{"compound": "NaMoTl2F6", "space_group": "Fm-3m", "system": "Ge_Tl center, 1 in 8", "method": "PBEsol", "remark": "doubtful: the cells may differ in a second way, such as a distortion that only some of them made, so their differences needn't come from the stated change", "average distance from the dopant site to its 12 nearest neighbors [Å]": 2.908}
{"compound": "Cs2WClBr5", "space_group": "I4mm", "system": "Na_Cs center, 1 in 8", "method": "r²SCAN", "remark": "doubtful: the result may have an error that comes from the set-up or the analysis", "average distance from the dopant site to its 12 nearest neighbors [Å]": 3.727}